DFT results

r2SCAN+rVV10 predicts that the (331) surface plane of Sc-Cu-Zn compound Sc₂CuZn (Fm-3m) has a specific surface energy of 1.69 J/m2.
r2SCAN predicts that alpha-ZrSi(001) has a specific surface energy of 1.89 J/m2.
r2SCAN gives the (201) surface plane of Sr-Ca-Au-Bi compound SrCaAuBi (P4/nmm) a specific surface energy of 0.54 J/m2.
r2SCAN gives the (110) surface plane of AgMg₂AlTe₄ (silver magnesium aluminum telluride) (I-42m) a specific surface energy of 0.36 J/m2.
r2SCAN predicts that the (021) surface plane of Lu₃S₄ (lutetium sulfide) (Cmmm) has a specific surface energy of 0.60 J/m2.
r2SCAN predicts that the (105) surface of TaGeSi (I4mm) has a specific surface energy of 1.84 J/m2.
r2SCAN+rVV10 gives the (101) surface of Ge3SiS8 (C2) a specific surface energy of 0.61 J/m2.
r2SCAN gives Ga₄Al₂P₄S₃(712) (Imm2) a specific surface energy of 0.82 J/m2.